| Formula | Symmetry | Case | Theory | Net magnetic moment [μB per atom] |
|---|---|---|---|---|
| WReSe$_{4}$ | P-6m2, #187 | at p = 2 GPa | LDA | 0.0 |